Calculated properties

crystal & symmetry & theory & formation energy [eV/atom] \\
\hline
BeHgMgSe3 & Imm2 & DFT-PBEsol & -0.67 \\
RbKZn₂P₂ & P-3m1 & optB86b-vdW & -0.49 \\